DFT results

[optB88-vdW] Hf2Ni3Si4 (space group Cmce): density of states within about 0.4 eV of the Fermi level = 0.407 states/eV per atom
[GGA-PBEsol] γ2-CoZn13: density of states within about 0.4 eV of the Fermi level = 0.238 states/eV per atom
[GGA-PBEsol] orthorhombic ZrTi3Si8 (space group Amm2): density of states within about 0.4 eV of the Fermi level = 0.285 states/eV per atom
[GGA-PBE] trigonal Ta2Mo4CN5 (space group P3m1), +1% (0001) biaxial strain: density of states within about 0.4 eV of the Fermi level = 0.404 states/eV per atom, energy relative to the unstrained cell = 3.993 meV/atom, mean in-plane stress, positive in tension = 6.288 GPa
[r2SCAN meta-GGA] monoclinic HfVSe4 (space group Pc): density of states within about 0.4 eV of the Fermi level = 0.382 states/eV per atom, spin polarisation near the Fermi level = 71.19 %, largest spin moment on one atom = 1.693 μB
[r2SCAN+D3(BJ)-ATM] rhombohedral Sn3Ge3As8 (space group R-3m), pressurized to 2 GPa: density of states within about 0.4 eV of the Fermi level = 0.484 states/eV per atom
[rev-vdW-DF2] Ti2NbN3 (space group Immm): density of states within about 0.4 eV of the Fermi level = 0.430 states/eV per atom, energy relative to the Pmmm order = -9.220 meV/atom
[LDA (VWN)] FeIn2 (space group Fmmm): density of states within about 0.4 eV of the Fermi level = 0.804 states/eV per atom, largest spin moment on one atom = 2.024 μB
[GGA-PBE] CrSO6 (space group I4/mmm), at 7.5 GPa (remark: doubtful): density of states within about 0.4 eV of the Fermi level = 0.511 states/eV per atom
[r2SCAN meta-GGA] monoclinic HfWO4 (space group Pc): density of states within about 0.4 eV of the Fermi level = 0.320 states/eV per atom
[TPSS] orthorhombic TaVSe5 (space group Cmcm), pressurized to 6 GPa: density of states within about 0.4 eV of the Fermi level = 0.605 states/eV per atom
[DFT-LDA] trigonal Ni3Pd (space group P-3m1): density of states within about 0.4 eV of the Fermi level = 1.682 states/eV per atom, spin polarisation near the Fermi level = -59.14 %, largest spin moment on one atom = 0.795 μB
[RPBE] hexagonal PbGe2 (space group P-6m2), lattice fixed to that of SnGe2: density of states within about 0.4 eV of the Fermi level = 0.167 states/eV per atom
[DFT-LDA] orthorhombic TiV2NbO8 (space group Pmmm), uniaxial strain ε = +0.8% along [100]: density of states within about 0.4 eV of the Fermi level = 0.524 states/eV per atom, spin polarisation near the Fermi level = 72.62 %, largest spin moment on one atom = 1.243 μB
[DFT-LDA] hexagonal CaZn9Co2 (space group P6/mmm): density of states within about 0.4 eV of the Fermi level = 0.534 states/eV per atom
[r2SCAN meta-GGA] trigonal SnSTe (space group P3m1): density of states within about 0.4 eV of the Fermi level = 0.258 states/eV per atom
[DFT-LDA] rhombohedral CoRu3Si8 (space group R-3m), lattice fixed to that of CoNi3Si8: density of states within about 0.4 eV of the Fermi level = 0.478 states/eV per atom
[LDA+U] orthorhombic Ni4O5 (space group Cmcm): density of states within about 0.4 eV of the Fermi level = 0.353 states/eV per atom, spin polarisation near the Fermi level = 99.96 %, largest spin moment on one atom = 1.571 μB
[GGA-PBEsol] monoclinic ZrV3Si8 (space group Cm): density of states within about 0.4 eV of the Fermi level = 0.536 states/eV per atom
[r2SCAN meta-GGA] rhombohedral Mo4S7Se (space group R3m): density of states within about 0.4 eV of the Fermi level = 0.586 states/eV per atom
[GGA-PBE] orthorhombic MgFeCr4O8 (space group Imm2), uniaxial strain ε = -0.75% along [100] (remark: doubtful): density of states within about 0.4 eV of the Fermi level = 0.213 states/eV per atom, spin polarisation near the Fermi level = -99.18 %
[GGA-PBE] orthorhombic TiMo2NbO8 (space group Pmmm): density of states within about 0.4 eV of the Fermi level = 0.536 states/eV per atom, spin polarisation near the Fermi level = 5.62 %, largest spin moment on one atom = 0.263 μB
[DFT-LDA] orthorhombic Co2PtPd (space group Pmmm), treated as non-magnetic: density of states within about 0.4 eV of the Fermi level = 2.289 states/eV per atom
[GGA-PBE] tetragonal Ti3VO8 (space group P-4m2), pressurized to 2.5 GPa: density of states within about 0.4 eV of the Fermi level = 0.234 states/eV per atom, spin polarisation near the Fermi level = 91.10 %, largest spin moment on one atom = 0.790 μB